Simulation summary

HSE predicts that a Zr_Pd center in delafossite CoO2Pd (1 in 7) has a substitutional energy of -3.39 eV. PET-OMat-S (machine-learned potential) predicts that Ag substituting for Cu in CuNO3 [R-3c] (1 in 8) has a substitutional energy of -0.11 eV. AM05 predicts that a Sr_K center in KLi2NaS2 [P4mm] (1 in 4) (remark: doubtful: it includes the strain energy of another functional's geometry) has a substitutional energy of 0.44 eV. N12 predicts that a W_Y center in B6Y [Pm-3m] (1 in 4) has a substitutional energy of 5.21 eV. r2SCAN+SOC predicts that a La_Ba center in AuBa2 [I4/mmm] (1 in 18) (remark: doubtful: it includes the strain energy of another functional's geometry) has a substitutional energy of 0.19 eV. vdW-DF-cx predicts that a Fe_Co center in CoSi4 [P3_121] (1 in 6) (remark: doubtful: it includes the strain energy of another functional's geometry) has a substitutional energy of -0.02 eV. PET-OMat-S (machine-learned potential) gives a S_Te center in Hf3Te [P1] (1 in 8) a substitutional energy of -1.12 eV. GGA-PBEsol predicts that a Sn_Al center in AlCo2Ni [P4/mmm] (1 in 8) has a substitutional energy of 1.24 eV. LAK predicts that an Au_Zn center in CuO4RhZn [Imma] (1 in 4) (remark: doubtful: it includes the strain energy of another functional's geometry) has a substitutional energy of 4.08 eV. LDA gives a Cd_Ag center in Ag2Zn7 [P-31m] (1 in 6) (remark: doubtful: it includes the strain energy of another functional's geometry) a substitutional energy of 0.59 eV. SOGGA predicts that a Si_Pt center in fluorite-type Al2Pt [Fm-3m] (1 in 8) (remark: doubtful: it includes the strain energy of another functional's geometry) has a substitutional energy of 1.63 eV. r2SCAN+rVV10 gives a Hf_Fe center (next to 4 Fe and 4 Si) in Fe3Si [Fm-3m] (1 in 24) a substitutional energy of 0.70 eV. r2SCAN+D3(BJ)-ATM gives W substituting for Ti in LaTiAlGe2 [I-4m2] (1 in 5) (remark: doubtful: it includes the strain energy of another functional's geometry) a substitutional energy of 1.96 eV. optB88-vdW gives vanadium replacing tungsten in Al12W [Im-3] (1 in 4) (remark: doubtful: it includes the strain energy of another functional's geometry) a substitutional energy of 0.07 eV. N12 predicts that a Hf_Ti center in Rh3Ti [Pm-3m] (1 in 8) (remark: doubtful: it includes the strain energy of another functional's geometry) has a substitutional energy of -0.46 eV. MS0 predicts that Te substituting for S (next to 3 Cd and 3 Pb) in Pb2CdS3 [P-3m1] (1 in 27) (remark: doubtful: it includes the strain energy of another functional's geometry) has a substitutional energy of 0.60 eV. HSE predicts that Pt substituting for Pd (next to 4 Pd and 8 V) in V2Pd3 [I4/mmm] (1 in 15) (remark: doubtful: it includes the strain energy of another functional's geometry) has a substitutional energy of -0.95 eV. MACE-MPA-0 (machine-learned potential) gives Pd substituting for Mn in MnGa4 [R-3m] (1 in 6) a substitutional energy of 0.43 eV. r2SCAN+D3(BJ) gives Cd substituting for Sb in LaSn2Sb [P4/mmm] (1 in 8) a substitutional energy of 0.29 eV. r2SCAN+SOC gives a Zr_Ca center in Ca2Ge3Pd4Si [C222] (1 in 6) (remark: doubtful: it includes the strain energy of another functional's geometry) a substitutional energy of 0.77 eV. r²SCAN gives C substituting for N (next to 1 Li, 1 Nb and 4 Sc) in LiSc2NbN4 [Fmm2] (1 in 16) a substitutional energy of 4.15 eV. r²SCAN gives an Ir_Pb center in tetragonal O3PbTi (1 in 8) (remark: doubtful: the run may have ended in a false, metastable or unconverged electronic or spin state) a substitutional energy of 3.98 eV. r2SCAN+D3(BJ) gives Bi substituting for Zr in Hf3ZrS7Te [P3m1] (1 in 4) a substitutional energy of 4.50 eV. PET-OMAD-S (machine-learned potential) gives a Sr_Ba center in BaC2 [C2/c] (1 in 8) a substitutional energy of -0.15 eV. BLYP gives a Pb_Al center in AlC4Zr6 [P2_1/m] (1 in 4) (remark: doubtful: it includes the strain energy of another functional's geometry) a substitutional energy of 0.76 eV. r²SCAN predicts that Y substituting for Ru in RuB2 [Pmmn] (1 in 8) has a substitutional energy of 3.27 eV. HSE predicts that Fe substituting for Nb in fergusonite LaNbO4 [C2/c] (1 in 4) (remark: doubtful: the cells may differ in a second way, such as a distortion that only some of them made, so their differences needn't come from the stated change) has a substitutional energy of 7.89 eV. r2SCAN+D4 gives a Bi_Zn center (site 2 of 6) in CdS7Zn6 [R3m] (1 in 18) a substitutional energy of 3.32 eV. PET-OMat-S (machine-learned potential) gives a Ba_Sr center in Si2Sr [R-3m] (1 in 8) a substitutional energy of 0.22 eV. HSE gives a Nb_U center in Na4O5U [I4/m] (1 in 4) (remark: doubtful: it includes the strain energy of another functional's geometry) a substitutional energy of 5.62 eV. HSE gives O substituting for C in Nb4C2SiGe [P-6m2] (1 in 8) a substitutional energy of -0.86 eV. LDA gives a C_N center (site 2 of 5) in AsGa3In3N5 [P3m1] (1 in 20) (remark: doubtful: it includes the strain energy of another functional's geometry) a substitutional energy of 2.55 eV.